Computed values

| Compound | Symmetry | Theory | Remark | Energy relative to the Pnc2 order [meV/atom] |
|---|---|---|---|---|
| MnZnF4 | P21212 | r²SCANh | doubtful: it includes the strain energy of another functional's geometry | 1.659 |